Calculated properties

compound	space group	case	functional	remark	substitutional energy [eV]
Mg9Si5	P63/m, No. 176	Mn atom occupying a Si lattice site (site 3 of 3), 1 in 10	TM	doubtful: it includes the strain energy of another functional's geometry	2.47
In3GaAl4P8	P3m1, No. 156	B atom occupying an Al lattice site (site 2 of 4), 1 in 12	HSE	-	2.37
Sc4As3Te	Cmmm, No. 65	Mo atom occupying a Sc lattice site (next to 5 As and 1 Te), 1 in 16	MACE-MPA-0 (machine-learned potential)	-	3.72
LaAl	Cmcm, No. 63	Ga atom occupying an Al lattice site (10-fold site), 1 in 16	PET-OMat-S (machine-learned potential)	-	-0.38
B20 NiSi	P213, No. 198	Au atom occupying a Si lattice site, 1 in 16	r2SCAN+SOC	-	-0.31
Sn2WMo2S10	P1, No. 1	In atom occupying a Sn lattice site, 1 in 4	r²SCAN	doubtful: it includes the strain energy of another functional's geometry	-0.07
Ag5PO4Se	P4/nmm, No. 129	Sb atom occupying a P lattice site, 1 in 4	PET-OMAD-S (machine-learned potential)	-	4.76
2H-AgNiO2	P63/mmc	Co substituting for Ag, 1 in 8	GGA-PBEsol	doubtful	-0.13
TlCuMnSe2	I-4m2	Bi substituting for Mn, 1 in 5	HSE	not the ground state	2.83
Zn3Ga2Se6	R3, No. 146	As atom occupying a Se lattice site (site 1 of 4), 1 in 18	HSE	doubtful: it includes the strain energy of another functional's geometry	2.21
chalcopyrite-type AgFeS2	-	Cu atom occupying an Ag lattice site, 1 in 16	GGA-PBEsol	-	-0.36
Cd2HgZnTe4	R3m, No. 160	Al atom occupying a Hg lattice site, 1 in 4	GGA-PBEsol	doubtful	0.11